Calculated properties

[r²SCAN] wurtzite AlN co-doped with Ca (16.7% of cation sites) and Ti (16.7% of cation sites), fully relaxed Al32Ca8Ti8N48 supercell, one special quasi-random structure (remark: not checked against measurements): lattice constant a = 3.254 Å, lattice constant c = 5.110 Å
[rev-vdW-DF2] OH-terminated amorphous SiO2 (4.1 OH nm⁻²), band of the bend of CH bonded to two C (mixed with the C-C stretch of CH bonded to two C; the 2nd highest in wavenumber of 6 such; one mode per cell) at the reacting site after the step O-H* + SiPh(OMe)3 → O-SiPh(OMe)2* + MeOH, computational cell 1.5 nm² in area (remark: not checked against measurements; one small patch, and a learned potential made the glass; the product may have lower forms): infrared intensity (per cell, field normal to the surface) = 1.5 km/mol
[PBEsol on rescaled r²SCAN geometries (VASP)] Si (space group Fd-3m), Ga on Si's site at the intrinsic stacking fault on (111), charge -1 (remark: not checked against measurements; may be wrong, to judge by measurements): segregation energy (on the site nearest the fault plane, negative if bound) = -0.032 eV
[rev-vdW-DF2//r²SCAN+rVV10] pristine Cu(111), reaction C2H3O2* → C2H3O* + O* at a full inhibitor layer of acetic acid (bound by AcOH → C2H3O2* + ½ H2; 6.7 per nm²), 1.48 nm² of surface per supercell (remark: r2SCAN+rVV10 missed its lab check on layers' densities and losses): activation barrier = 2.34 eV
[r²SCAN+rVV10] Hf(NMe2)4 adsorbed on bare Pd(111), coverage 0.95 per nm², intact: deformation energy of the surface = 0.10 eV, deformation energy of the adsorbate = 2.86 eV, interaction energy of the deformed adsorbate and surface = -6.61 eV, nonlocal dispersion term of the adsorption energy = -1.40 eV
[transition-state theory on rev-vdW-DF2//r²SCAN+rVV10] a-Al2O3 with a surface OH coverage of 7.2 per nm², reaction OH* + Hthd → thd* + H2O (Hthd = 2,2,6,6-tetramethyl-3,5-heptanedione (enol)), in-plane cell area 2.22 nm², pressure of the gas 10 Pa (remark: this method missed its lab check on sticking probabilities; one patch of a glass that a learned potential made; the slab has a lower form): log10 of the net rate per site in s⁻¹, ignoring competing reactions (150 °C) = 4.2, log10 of the net rate per site in s⁻¹, ignoring competing reactions (250 °C) = 3.4, log10 of the net rate per site in s⁻¹, ignoring competing reactions (350 °C) = 2.5, log10 of the net rate per site in s⁻¹, ignoring competing reactions (450 °C) = 1.8
[r²SCAN] NiSi (space group Pnma, No. 62), isostructural with MnP, axes chosen so that b < a < c, pulled parallel to [100], only the axial stress nonzero: volume change (at 1% tensile strain) = 0.3 %, volume change (at 2.5% tensile strain) = 0.7 %, volume change (at 3.1% tensile strain) = 0.8 %, volume change (at 3.8% tensile strain) = 0.9 %, volume change (at 4.1% tensile strain) = 0.9 %
[r²SCAN on HSE06 geometries] wurtzite AlN (space group P63mc, No. 186), arsenic-on-nitrogen substitution (As(N)), charge +3, spin 1/2, about C1 symmetry, nucleus: Al with 3 N at 1.83 to 1.87 Å and 1 As at 2.28 Å, 2.28 Å from the atom with the most spin (remark: the isotropic part lacks core polarization): isotropic ²⁷Al hyperfine coupling a = -14.1 MHz, axial ²⁷Al hyperfine coupling b (A∥ = a + 2b) = 0.22 MHz
[r²SCAN+rVV10] PH3 adsorbed on W(110), with half a layer of O in threefold hollows (2×1), coverage 0.88 per nm², intact (remark: at best metastable, as a reacted form is lower in r2SCAN+rVV10): shortest bond from adsorbate P to surface W = 2.49 Å, largest change in P-H bond length on adsorption = -0.010 Å
[HSE06 + transition-state theory with a kT/h prefactor] regular network O atom close to the interface of amorphous Al2O3 on amorphous InGa3Zn2O8, 3.9 Å into the amorphous InGa3Zn2O8 from interface 2, total charge +1, reaction: O-H → H on another O, sought towards the channel's middle (remark: one path at one site in one model; not checked against measurements): log10 of the zero-point-corrected reverse rate per second (at 125 °C) = 2.8, log10 of the zero-point-corrected reverse rate per second (at 400 °C) = 7.2
[r²SCAN+rVV10] polar orthorhombic (Pca21) ZrO2 with In on 3.12% of the cation sites and Nb on 3.12% of the cation sites, stress-free, one quasi-random Zr30InNbO64 cell: volume per cation site = 33.86 Å³, mean polar displacement of the anions from their fluorite sites = 0.286 Å
[PBEsol on HSE06 geometries] bixbyite In2O3 (space group Ia-3, No. 206), vacancy-carbon pair (V(O)–C(O)), charge +1, spin 1/2, about C1 symmetry, nucleus: In with 5 O at 2.12 to 2.23 Å and 1 C at 2.45 Å, 2.45 Å from the atom with the most spin (remark: this charge is never the stable one): quadrupole coupling eQVzz/h of ¹¹⁵In = 85.0 MHz, net spin on the atom (in its Voronoi cell) = 0.053 electrons